Calculated properties

At the optB88-vdW//rev-vdW-DF2 level, the reaction SiH3CH3* → CH3* + SiH3* on Si-terminated tetragonal MoSi2(112) precovered with 12.1 O per nm² (1.24 nm² cell) (remark: the same calculation in rev-vdW-DF2 missed its lab check on clean surfaces' barriers; the layer has a lower arrangement that the search missed; the surface itself rearranges; may include a further rebuilding of the surface; only an estimate, as no saddle converged) shows a transition-state energy referenced to the vapor-phase reactant of 0.71 eV.

At the optB88-vdW//rev-vdW-DF2 level, the splitting of surface-bound AlCl3 into surface-bound AlCl2 and Cl on the Al/Ni-terminated (110) face of NiAl already carrying 3.2 CH2CHCH2 adsorbates per square nanometer (0.94 nm² cell) (remark: the same calculation in rev-vdW-DF2 missed its lab check on clean surfaces' barriers; the surface itself rearranges; any barrier to entering the layer is left out) shows a transition-state energy referenced to the vapor-phase reactant of -1.36 eV.

According to RPBE//rev-vdW-DF2, the reaction SiH3OCH(CH3)2* → SiH2OCH(CH3)2* + H* on Si/Ti-terminated Ti5Si3(0001) (remark: the saddle has no imaginary mode on a rigid slab; the program warned about an electronic state; the barrier may be too low, as DFT didn't follow the whole path; it probably has a faster way to split; the saddle is mainly another motion than the bond's breaking) has a transition-state energy referenced to the vapor-phase reactant of -1.33 eV.

At the rev-vdW-DF2 level, the reaction MoH2Cp2* → MoH2(cyclo[CCHCHCHCH])(Cp)* + H* on Mo(321) precovered with 10.8 NH per nm² (1.67 nm² cell) (remark: this method missed its lab check on clean surfaces' barriers) shows a transition-state energy referenced to the vapor-phase reactant of 0.46 eV.

At the rev-vdW-DF2 level, the splitting of surface-bound Al(CH3)2Cl into adsorbed Al(CH3)2 and one chlorine adatom on the aluminum-terminated (100) face of RuAl precovered with 13.0 fluorine atoms per square nanometer (1.07 nm² cell) (remark: this method missed its lab check on clean surfaces' barriers; the layer rearranges into a higher form than its reference, and a lower one may exist; any barrier to entering the layer is left out) shows a transition-state energy referenced to the vapor-phase reactant of -1.11 eV.

At the optB88-vdW//rev-vdW-DF2 level, the reaction CH3CH(CH3)OH* → CH3CH(CH2)OH* + H* on Rh(111) precovered with 1.9 (MeCp) per nm² (1.57 nm² cell) (remark: the same calculation in rev-vdW-DF2 missed its lab check on clean surfaces' barriers; any barrier to entering the layer is left out) shows a transition-state energy referenced to the vapor-phase reactant of 0.00 eV.

According to RPBE//rev-vdW-DF2, cyclo[CH2CH2CH2CH2CH2]* dissociating to cyclo[CH2CH2CH2CH2CH]* + H* on the θ-phase CuAl2(101) surface with Al/Cu termination has a transition-state energy referenced to the vapor-phase reactant of 1.88 eV.

At the RPBE//rev-vdW-DF2 level, the surface reaction HCOOH(ads) → COOH(ads) + H(ads) on Ir(211) precovered with 1.6 ethylcyclopentadienyl groups per nm² (1.82 nm² cell) (remark: any barrier to entering the layer is left out) shows a transition-state energy referenced to the vapor-phase reactant of 0.00 eV.

At the RPBE//rev-vdW-DF2 level, SiHCl3* → SiCl3* + H* over Si-terminated tetragonal WSi2(112) in the presence of 9.6 CO per nm² (1.24 nm² cell) (remark: the layer has a lower arrangement that the search missed; the barrier may be far too high, as the path may not begin at the reactant's lowest pose; the saddle has no imaginary mode on a rigid slab; a structure isn't fully relaxed; the surface itself rearranges; counts from the reactant's rearranged layer; the top may be too high, as its layer is in a higher form than the reactant's; the search may have missed a lower arrangement of the layer; may include a further rebuilding of the surface; the layer is metastable; the saddle is mainly another motion than the bond's breaking) shows a transition-state energy referenced to the vapor-phase reactant of 2.06 eV and a transition-state energy relative to that on the clean surface, both referenced to the gas phase of 1.20 eV.

According to optB88-vdW//rev-vdW-DF2, the reaction Ni(tmeda)Cl2* → NiCl2* + tmeda* on Ni/Si-terminated NiSi(111) precovered with 7.8 Ni per nm² (1.54 nm² cell, tmeda: tetramethylethylenediamine) (remark: the same calculation in rev-vdW-DF2 missed its lab check on clean surfaces' barriers; the path may rise further; only an estimate, as no saddle converged) has a transition-state energy referenced to the vapor-phase reactant of -2.51 eV.

According to r²SCAN+rVV10//rev-vdW-DF2, the reaction Ni(CH2CHCH2)(Cp)* → Ni(CH2CHCH)(Cp)* + H* on Si-terminated NiSi2(111) precovered with 5.2 CH2CHCH2 per nm² (1.15 nm² cell) (remark: the same calculation in rev-vdW-DF2 missed its lab check on clean surfaces' barriers; the layer has a lower arrangement that the search missed; the surface itself rearranges; counts from the reactant's rearranged layer; the top may be too high, as its layer is in a higher form than the reactant's; the search may have missed a lower arrangement of the layer) has a transition-state energy referenced to the vapor-phase reactant of 1.16 eV.

At the rev-vdW-DF2 level, the transfer of one chlorine atom from CoCl2* to the surface, leaving CoCl*, on Al/Co-terminated CoAl(110) with Co preadsorbed at an areal density of 17.6 nm⁻² (0.91 nm² cell) (remark: this method missed its lab check on clean surfaces' barriers; the barrier may be too high, as the path starts above the reactants' lowest state) shows a transition-state energy referenced to the vapor-phase reactant of -3.60 eV.